Computed values

CeOBiS2 in P4/nmm / HSE06 / largest spin moment on one atom 0.803 μB
YMn3Al4O12 in Im-3 / PBEsol+U (remark: not the ground state) / largest spin moment on one atom 3.937 μB
monoclinic WMoVSe₆ in Cm, #8, ultrathin sheet, 1L nanosheet / r2SCAN / largest spin moment on one atom 0.959 μB
orthorhombic CsUAuTe₃ in Cmcm, #63 / HSE06 / largest spin moment on one atom 2.113 μB
Rb2NiCl5 in I4mm, (100) surface, 14.1 Å film / vdW-DF2 / largest spin moment on one atom 0.662 μB
monoclinic NiSe₂O₅ in C2/c, #15 / PBEsol+U / largest spin moment on one atom 1.785 μB
orthorhombic AlVO₄ in Pnc2, #30, Br substituting for O (Br_O) (next to 2 Al and 1 V), 1-in-16 replacement / r2SCAN (remark: doubtful: differences from other cells or methods may come from unequal k-meshes, smearings or other settings) / largest spin moment on one atom 0.765 μB
orthorhombic Al₄CO₄ in Cmc2₁, #36, Nb substituting for Al (Nb_Al) (site 3 of 3), 6.25% Nb doping / HISS (remark: doubtful: differences from other cells or methods may come from unequal k-meshes, smearings or other settings) / largest spin moment on one atom 0.923 μB